DFT results

We ran DFT-r2SCAN on cadmium pyroniobate in Ima2 and found that its magnetic moment per atom is 0.00 μ_B/atom.